Simulation summary

Formula, Space group, Theory, Remark, Result, experimental value
(001)-oriented Pd₃ThSe₄ surface, P4₂/mmc, r2SCAN+rVV10, -, surface energy σ 0.99 J m-2, -
CsRu4P3, P4/mmm, r2SCAN+rVV10, -, cell volume per atom 19.2 Å³/atom, -
0.12% Sn-doped Ag with 80 nm grains and Σ5(100) twist GBs, -, VASP (PBEsol) with Borisov's relation, -, E_a of silver at the coverage reached on annealing 0.581 eV; solute retained in the grain interiors 0.120 at%; E_segr -0.0580 eV, -
NaCl-type lanthanum monophosphide, -, r2SCAN+rVV10, -, theoretical density 5.09 g/cm^3; cohesive energy of the solid 5.71 eV atom⁻¹; density of states at the Fermi level 0.02 per eV per atom, "density = 5.18 g/cm³ (cubic), cohesive energy = 1050 kJ/mol (heats of formation)"
(112)-oriented RhPtGe surface, Pnma, DFT (r2SCAN), -, surface energy σ 1.49 J m-2, -
La2Ni2I, P-6m2, DFT (r2SCAN), -, cell volume per atom 26.1 Å³/atom, -
LiGdOSe, R3̄m, DFT (r2SCAN), -, magnetic moment 0.00 μB per atom, -
(011̄2)-oriented ErLuCl₆ surface, R3̄, r2SCAN+rVV10, -, energy of adsorption of CO using the density functional chosen for this attempt -0.76 eV, -
langbeinite (sulfate of potash magnesia), -, hybrid DFT (HSE06), -, computed VBM–CBM gap 7.73 eV, -
(110)-oriented CsCl-type CoBe surface, -, DFT (PBE), -, surface energy σ 2.74 J m-2, -
LaInF₆, P2₁/m, DFT (r2SCAN), -, theoretical density 5.18 g/cm^3; energy relative to competing phases 40 meV atom⁻¹; cohesive energy of the solid 5.07 eV atom⁻¹, -
barium bromate (Ba(BrO₃)₂), Fdd2, DD-r2SCANH with spin-orbit coupling, -, difference between the lowest direct and fundamental band gaps (E_dir − E_g) in DD-r2SCANH 0.16 eV, -
"AlSb, doped with 10^19.3 cm⁻³ Be, grown at 900 °C with anion share 1", -, VASP (PBEsol with hybrid band edges), -, log₁₀(p/cm⁻³) 19.28; log10 concentration at the solubility limit (at./cm³) 19.62; supersaturation in energy terms -0.152 eV, -
Pb(AsF₆)F₃, C2/c, an optimally tuned hybrid with spin-orbit coupling, -, computed VBM–CBM gap 4.92 eV, -
"(111) surface of diamond fully terminated with equal numbers of fluorine, hydrogen and nitrogen atoms", -, VASP (PBE), -, E_graft 0.532 eV per site; electron affinity 1.98 eV, -
CuAuO₂, C2/m, DFT (r2SCAN), the magnetic order is undecided, largest atom-resolved magnetic moment 0.19 μB; μ_0M 0.07 T; magnitude of the spin polarisation P at the Fermi energy 74 %; ferromagnetic stabilization energy relative to the lowest competing magnetic order 0.0 meV per magnetic atom, -
rock-salt LaS, Fm-3m, DFT (PBE), -, theoretical density 5.58 g/cm^3; cohesive energy of the solid 5.82 eV atom⁻¹; density of states at the Fermi level 0.63 per eV per atom, "density = 5.61 g/cm³ (cubic, 298 K), cohesive energy = 281.16 kcal/mol"
AcBeGe, P6̄m2, DFT (r2SCAN), -, computed VBM–CBM gap 0.00 eV, -
strontium thioaluminate (SrAl₂S₄), P2₁/c, hybrid DFT (HSE06), -, computed minimum direct energy gap 4.20 eV, -
0.92-µm-thick Ga₄AsP₃ layer doped at 1 × 10¹⁵ cm⁻³, -, DFT (PBEsol), -, formation energy with respect to the binary compounds 6.5 meV atom⁻¹, -
"4H-SiC, doped with 10^19.25 cm⁻³ Al, grown at 1870 °C with anion share 1", -, HSE06 defect energies in mass action, "in holes, at the solubility limit", log10 doping limit (cm⁻³) 18.79, -
Rh3Se8, R-3, DFT (r2SCAN), -, magnetic moment 0.00 μB per atom, -
Y₂O₃ with a four-coordinated vacancy next to silicon under Δμ(O) = −2 eV conditions, -, "VASP (PBEsol, Makov-Payne)", -, thermal ionization energy of the first trapped electron 1.65 eV; first-electron relaxation energy 0.774 eV; optical trap depth of the first electron 2.42 eV; effective correlation energy U_eff 0.566 eV; binding energy 0.632 eV, -
"SnS:Na ([Na] = 10^18.8 cm⁻³, growth temperature 375 °C, anion share 1)", -, VASP (PBEsol with hybrid band edges), -, log₁₀(p/cm⁻³) 18.93; log10 concentration at the solubility limit (at./cm³) 19.94; supersaturation in energy terms -0.305 eV, -
BaY₂Si₃O₁₀, P2₁/m, DFT (r2SCAN), -, formation energy per atom -3.44 eV atom⁻¹, -
(101)-oriented KNa₂BN₂ surface, I4/mmm, r2SCAN+rVV10, -, surface energy σ 0.63 J m-2, -
TiN gate on 1.2 nm HfO₂ with a 0.5 nm SiO₂ interfacial layer and an oxygen plane incorporating 2 C and 1 N, -, VASP (PBE), -, Vth 0.285 V; channel carrier density n_s 8.70 10¹²/cm²; gate effective work function 4.47 eV, -
"Si: silicon with 2 Pd and 1 H added, in charge state −1, structure b8afb2", -, our DFT code (PBEsol), -, energy change from the start -0.63 eV, -
SrAc3, Pm-3m, DFT (PBE), -, magnetic moment 0.00 μB per atom, -
cerium-doped {Ca₁₁Y₁}[Al₇Mg₁](Si₁₂)O₄₈ garnet, -, ΔSCF with PBEsol, -, E_em 2.513 eV, -
PrWN₃, R3c, hybrid DFT (HSE06), 4f levels left out, computed VBM–CBM gap 2.19 eV, -
pyrochlore Tl₂Pt₂O₇, -, hybrid DFT (HSE06), -, computed VBM–CBM gap 2.00 eV, -